Computed values

Q: What does r2SCAN+rVV10 give for Y4SnTe4 (space group C2/m)?
A: The average phonon frequency is 116 cm⁻¹, the Debye temperature from the first moment of the phonon density of states is 223 K, the largest gap in the phonon spectrum is 0 cm⁻¹, the zero-point energy (ZPE) is 21.6 meV atom⁻¹ and the specific heat at constant volume at 298 K is 0.221 J/g·K.